PET-OMat-S (machine-learned potential) run on Cd2AuZn3 (space group #166) finished: cell volume per atom = 18 Å^3/atom